Calculated properties

| Crystal | Space group | Case | Method | Result |
|---|---|---|---|---|
| Be₃Ta | R3̄m | - | r2SCAN, from the Fermi surface | average unscreened plasma frequency 3.57 eV |
| Ba4Ir3C5 | C2/m | - | r2SCAN, from the optical spectrum | plasma frequency of the conduction electrons 2.19 eV |
| Re₂YSiC | Pnma | - | r²SCAN | bulk modulus B_0 215 GPa |
| Al₆MoTi | P4/mmm | (111) surface | r²SCAN | E_vac − E_F 4.26 eV |
| kravtsovite (Ag₂PdS) | - | - | GGA-PBEsol | ΔE_f -0.15 eV/atom |
| double perovskite BiNaCs₂Cl₆ | - | (110) surface | r2SCAN+rVV10 | E_surf 0.28 J m⁻² |
| NiSnB₂O₆ | R3̄ | (101̄4) surface | r2SCAN+U | E_surf 1.05 J m⁻² |
| α-Ti₃SiC₂ | - | - | r²SCAN | ρ(300 K) for 8 nm × 8 nm wire (r2SCAN, SOC-corrected where applicable) 32.6 uOhm cm; Drude transport lifetime τ_tr at T = 300 K 14.2 fs; electrical resistivity due to phonon scattering at 77 K in the Ziman approximation, using r2SCAN with any correction for spin-orbit interaction 1.69 uOhm cm; plasma energy ħω_p (r2SCAN) 4.28 eV; r2SCAN phonon-limited temperature coefficient of resistivity α at 300 K with any correction for spin-orbit coupling 0.440 % per K; ρ_max/ρ_min over directions (r2SCAN, SOC-corrected where applicable) 1.34 |